DFT results

Formula; Case; Theory; Remark; Quadrupole coupling C_Q of ¹⁷O [MHz]; Field-gradient asymmetry η
low-density amorphous structure of InGaZnO₄ at 5.53 grams per cubic centimetre; "O atom (bonded to 2 Ga and 1 Zn; 3.55 Å from the defect) at an O vacancy holding one H (charge -1; as H on metal; the missing O was bonded to 2 In, 1 Ga and 1 Zn; nearest metals Zn at 1.6 Å, In at 2.0 Å, In at 2.7 Å, Ga at 3.3 Å and Zn at 3.4 Å)"; DFT-r2SCAN; "such values missed their lab check; a learned potential made the glass; metals trap two of the electrons, and in HSE06 such forms are almost never as stable as charge +1; includes a lasting rearrangement of the glass"; 5.94; 0.34